First-principles data

At the r2SCAN meta-GGA level, BeO (P63/m) (at 600 K) shows a median speed (heat carriers along the worst direction) of 4.8 km/s and a median lifetime (heat carriers along the worst direction) of 10 ps.